Crystal, System, Theory, Remark, "rms hole–impurity matrix element times supercell volume at momentum transfer 0.48 Å⁻¹, 0.25 eV from the band edge [eV Å³]"
"Ge-doped InSb (F-43m, 4.5×10²⁰ cm⁻³, 3.12% of Sb sites substituted)", "periodic array of neutral dopants, at the undoped r2SCAN+rVV10 lattice, no spin-orbit coupling", LAK on r²SCAN geometries, not checked against measurements, 41
InSb (F-43m) with Be on 3.12% of the In sites (4.5×10²⁰ cm⁻³), "periodic array of neutral dopants, at the undoped r2SCAN+rVV10 lattice, no spin-orbit coupling", TASK on r²SCAN geometries, not checked against measurements, 44